DFT results

rVV10 run on monoclinic C4H9Cl2F3O3PSeSb (P21/c, no. 14) finished: bulk modulus B = 10 GPa
r²SCAN+D3(BJ)+SOC run on trigonal W3ReS7Te (P3m1, no. 156) finished: magnitude of the largest atomic orbital magnetic moment = 0.212 μB